HISS run on O vacancy near the interface of amorphous SiO₂ on single-layer MoS₂, 2.5 Å into the amorphous SiO2 from interface 1, total charge 0, reaction: Si-Si + HCl → Si-Cl + H-Si (remark: one path at one site in one model; not checked against measurements) finished: energy of the initial state relative to the neutral site alone and HCl in the gas = -0.21 eV, energy of the transition state relative to the neutral site alone and HCl in the gas = 0.83 eV, energy of the final state relative to the neutral site alone and HCl in the gas = -2.40 eV